First-principles data

Compound & Symmetry & Case & Functional & Result & measured \\
\hline
GeBiSbSe4 & - & sheet & DFT (PBE) & cell parameter a 4.090 Å; lattice constant b 7.184 Å; mean nearest-neighbour distance 2.728 Å; vertical height h between the lowest and highest atoms 10.34 Å & - \\
SnGe₂Te₃ & P4/mmm & under 4 GPa & r2SCAN meta-GGA & cell parameter a 4.230 Å; unit-cell edge length c 17.91 Å; ρ_calc 6.703 g/cm³; mean nearest-neighbour distance 2.945 Å; smallest first-neighbour distance of tin 2.991 Å; d_max from Sn to its first coordination shell 3.044 Å & - \\
BaCuTiO4 & I4mm & at 2 GPa & DFT (PBEsol) & cell parameter a 3.701 Å; unit-cell edge length c 12.59 Å; ρ_calc 6.022 g/cm³; mean nearest-neighbour distance 2.029 Å; smallest first-neighbour distance of titanium 2.019 Å; d_max from Ti to its first coordination shell 2.019 Å & - \\
Ta₂PdP₃F₃ & Cm & - & PBE+D3(BJ) & cell parameter a 12.36 Å; lattice constant b 2.745 Å; unit-cell edge length c 9.328 Å; ρ_calc 7.147 g/cm³; mean nearest-neighbour distance 2.210 Å; angle between the a and c axes of the conventional cell 114.8 deg & - \\
ordered Ga₀.₅In₀.₂₅Al₀.₂₅P & P3m1 & 20% unlike-species pairs, P3m1 ordering & DFT (PBEsol) & cell parameter a 3.915 Å; unit-cell edge length c 12.93 Å; ρ_calc 3.921 g/cm³; mean nearest-neighbour distance 2.381 Å & - \\
ordered Cd₀.₅Hg₀.₅Te & Pmc2₁ & - & r2SCAN meta-GGA & cell parameter a 4.643 Å; lattice constant b 8.023 Å; unit-cell edge length c 7.613 Å; ρ_calc 6.654 g/cm³; mean nearest-neighbour distance 2.841 Å; smallest first-neighbour distance of cadmium 2.838 Å & - \\
wurtzite BAs & P63mc & -2.4% biaxial strain in the (0001) plane & DFT (PBEsol) & cell parameter a 3.281 Å; unit-cell edge length c 5.587 Å; ρ_calc 5.467 g/cm³; mean nearest-neighbour distance 2.026 Å; smallest first-neighbour distance of boron 2.026 Å; d_max from B to its first coordination shell 2.073 Å & unstrained BAs (F-43m): density = 5.22 g/cm³ \\
TiCaB₄C₄ & P4/m & -3% isotropic strain within the (001) plane & DFT (PBEsol) & cell parameter a 5.123 Å; unit-cell edge length c 3.266 Å; ρ_calc 3.471 g/cm³; mean nearest-neighbour distance 1.670 Å; smallest first-neighbour distance of carbon 1.458 Å; d_max from C to its first coordination shell 1.570 Å & - \\